First-principles data

Q: What does r2SCAN with half a core hole give for an O atom (neighbours Zn at 1.97 Å (which has 4 O), Ga at 1.99 Å (5 O), In at 2.13 Å (5 O), Zn at 2.16 Å (5 O)) in amorphous InGaZnO$_4$ (undefected host, quenched structure no. 2, broadening width 1 eV, energies corrected to reproduce the experimental peak in ZnO) (remark: such values missed their lab check; a learned potential made the glass)?
A: The onset of the O K-edge absorption (where the cross-section reaches 0.25 Mb) is 531.60 eV, the centroid of the O K-edge absorption (over 528 to 548 eV) is 538.72 eV, the peak energy of the O K-edge absorption (1st of 2 peaks) is 533.3 eV and the peak energy of the O K-edge absorption (2nd of 2 peaks) is 535.8 eV.

Task: estimate the LAK with a full core hole on r2SCAN geometries result for an O atom (neighbours Zn at 1.96 Å (which has 4 O), In at 2.10 Å (6 O), In at 2.12 Å (5 O), In at 2.30 Å (6 O)) in amorphous oxide with a metal composition of In:Ga:Zn = 2:1:1 (undefected host, quenched structure no. 4, broadening width 1 eV, energies corrected to reproduce the experimental peak in ZnO) (remark: such values missed their lab check; a learned potential made the glass).
Answer: onset of the O K-edge absorption (where the cross-section reaches 0.25 Mb) 531.86 eV, centroid of the O K-edge absorption (over 528 to 548 eV) 538.57 eV, peak energy of the O K-edge absorption (1st of 2 peaks) 533.3 eV and peak energy of the O K-edge absorption (2nd of 2 peaks) 537.5 eV

Q: What does r2SCAN with a full core hole give for the O atom (of those within 4 Å) whose 1s level changes most at an O vacancy (charge +2) in amorphous oxide with a metal composition of In:Ga:Zn = 1:1:4 (remark: such values missed their lab check; a learned potential made the glass; some sites include a lasting rearrangement of the glass)?
A: The onset of the O K-edge absorption (where the cross-section reaches 0.25 Mb, with 1 eV broadening, calibrated to ZnO's measured peak, mean over 16 sites) is 531.88 eV, the onset of the O K-edge absorption (where the cross-section reaches 0.25 Mb, with 1 eV broadening, calibrated to ZnO's measured peak, lowest of 16 sites) is 531.12 eV, the onset of the O K-edge absorption (where the cross-section reaches 0.25 Mb, with 1 eV broadening, calibrated to ZnO's measured peak, highest of 16 sites) is 533.11 eV, the scatter (1σ) of the onset of the O K-edge absorption (over 16 sites) is 0.52 eV, the onset of the O K-edge absorption (where the cross-section reaches 0.25 Mb, with 1 eV broadening, calibrated to ZnO's measured peak, mean over the 4 sites where it's bonded to 1 In, 1 Ga and 1 Zn) is 531.74 eV and the onset of the O K-edge absorption (where the cross-section reaches 0.25 Mb, with 1 eV broadening, calibrated to ZnO's measured peak, mean over the 3 sites where it's bonded to 4 Zn) is 532.01 eV.

Task: estimate the r2SCAN with half a core hole result for a random O atom in amorphous oxide with a metal composition of In:Ga:Zn = 1:3:6 (without defects) (remark: such values missed their lab check; a learned potential made the glass).
Answer: onset of the O K-edge absorption (where the cross-section reaches 0.25 Mb, with 1 eV broadening, calibrated to ZnO's measured peak, mean over the 5 sites where it's bonded to 1 Ga and 3 Zn) 532.54 eV, onset of the O K-edge absorption (where the cross-section reaches 0.25 Mb, with 1 eV broadening, calibrated to ZnO's measured peak, mean over the 6 sites where it's bonded to 1 In, 1 Ga and 2 Zn) 532.06 eV, onset of the O K-edge absorption (where the cross-section reaches 0.25 Mb, with 1 eV broadening, calibrated to ZnO's measured peak, mean over the 3 sites where it's bonded to 1 In and 3 Zn) 531.81 eV, centroid of the O K-edge absorption (over 528 to 548 eV, with 1 eV broadening, calibrated to ZnO's measured peak, mean over 32 sites) 538.94 eV, centroid of the O K-edge absorption (over 528 to 548 eV, with 1 eV broadening, calibrated to ZnO's measured peak, lowest of 32 sites) 538.37 eV and centroid of the O K-edge absorption (over 528 to 548 eV, with 1 eV broadening, calibrated to ZnO's measured peak, highest of 32 sites) 539.20 eV

Task: estimate the LAK with a full core hole on r2SCAN geometries result for an O atom (neighbours In at 2.07 Å (which has 5 O), In at 2.09 Å (6 O), In at 2.12 Å (6 O)) in amorphous oxide with a metal composition of In:Ga:Zn = 2:2:1 (undefected host, quenched structure no. 2, broadening width 1 eV, energies corrected to reproduce the experimental peak in ZnO) (remark: such values missed their lab check; a learned potential made the glass).
Answer: onset of the O K-edge absorption (where the cross-section reaches 0.25 Mb) 531.20 eV, centroid of the O K-edge absorption (over 528 to 548 eV) 538.24 eV, peak energy of the O K-edge absorption (1st of 4 peaks) 533.2 eV, peak energy of the O K-edge absorption (2nd of 4 peaks) 536.8 eV, peak energy of the O K-edge absorption (3rd of 4 peaks) 539.4 eV and peak energy of the O K-edge absorption (4th of 4 peaks) 546.6 eV

Task: estimate the r2SCAN with a full core hole result for an O atom (neighbours Ga at 1.82 Å (which has 4 O), Ga at 1.87 Å (3 O), Zn at 2.04 Å (5 O); 3.13 Å from the defect) at an O vacancy (charge 0; the missing O was bonded to 1 Ga and 2 Zn; nearest metals Ga at 1.6 Å, Zn at 1.7 Å, Zn at 1.8 Å, In at 3.0 Å and Ga at 3.4 Å) in amorphous oxide with a metal composition of In:Ga:Zn = 5:1:3 (broadening of 1 eV, energy axis shifted so the ZnO peak matches experiment) (remark: such values missed their lab check; a learned potential made the glass).
Answer: onset of the O K-edge absorption (where the cross-section reaches 0.25 Mb) 531.47 eV, centroid of the O K-edge absorption (over 528 to 548 eV) 538.86 eV, peak energy of the O K-edge absorption (1st of 2 peaks) 536.5 eV and peak energy of the O K-edge absorption (2nd of 2 peaks) 541.1 eV

Task: estimate the LAK with a full core hole on r2SCAN geometries result for an O atom (neighbours Ga at 1.94 Å (which has 5 O), Zn at 2.05 Å (4 O), In at 2.21 Å (5 O), In at 2.23 Å (6 O); 2.57 Å from the defect) at an O vacancy (charge +2; the missing O was bonded to 3 In and 1 Zn; nearest metals Zn at 2.1 Å, In at 2.4 Å, In at 2.7 Å, In at 2.8 Å and Ga at 3.2 Å) in amorphous oxide with a metal composition of In:Ga:Zn = 4:1:1 (broadening of 1 eV, energy axis shifted so the ZnO peak matches experiment) (remark: such values missed their lab check; a learned potential made the glass; includes a lasting rearrangement of the glass).
Answer: onset of the O K-edge absorption (where the cross-section reaches 0.25 Mb) 531.77 eV, centroid of the O K-edge absorption (over 528 to 548 eV) 538.23 eV, peak energy of the O K-edge absorption (1st of 2 peaks) 534.3 eV and peak energy of the O K-edge absorption (2nd of 2 peaks) 539.3 eV

Task: estimate the r2SCAN with a full core hole result for an O atom (neighbours Zn at 1.88 Å (which has 3 O), Zn at 2.09 Å (4 O), In at 2.13 Å (5 O), In at 2.26 Å (6 O); 2.23 Å from the defect) at an O vacancy (charge +2; the missing O was bonded to 1 Ga and 2 Zn; nearest metals Zn at 1.9 Å, Zn at 2.1 Å, Ga at 2.6 Å, Ga at 3.1 Å and Zn at 3.2 Å) in amorphous oxide with a metal composition of In:Ga:Zn = 1:1:2 (broadening of 1 eV, energy axis shifted so the ZnO peak matches experiment) (remark: such values missed their lab check; a learned potential made the glass).
Answer: onset of the O K-edge absorption (where the cross-section reaches 0.25 Mb) 531.49 eV, centroid of the O K-edge absorption (over 528 to 548 eV) 538.53 eV, peak energy of the O K-edge absorption (1st of 3 peaks) 532.7 eV, peak energy of the O K-edge absorption (2nd of 3 peaks) 537.2 eV and peak energy of the O K-edge absorption (3rd of 3 peaks) 541.9 eV